Q: What does r2SCAN+rVV10 give for the etch step SF6(g) → 2 F (each on 2 Ni) + SF4 (on 2 Ni), where the SF4 is held only through its F, with no bond from its S to the surface (SF6 breaking its S-F bond) on bare Ni(100) (0.96 nm² cell)?
A: The F-S distance at the transition state (a bond that the reaction breaks) is 1.73 Å and the lower bound on the transition state's imaginary frequency is 432 cm-1.